Calculated properties

* MgO [Fm-3m], P on O's site, charge +2, spin 1/2, about C2 symmetry: PBEsol on HSE06 geometries (remark: this charge is never the stable one) combined contribution of all magnesium atoms to the net spin magnetisation 0.14 electrons, combined contribution of all oxygen atoms to the net spin magnetisation 0.35 electrons, combined contribution of all phosphorus atoms to the net spin magnetisation 0.52 electrons